We ran first-order quasi-harmonic phonons in HSE06 (with r2SCAN's k-mesh correction) on NbBO4 (space group I41/amd) and found that its highest thermal expansion in any direction at 300 K by HSE06 is 3.6 10⁻⁶/K.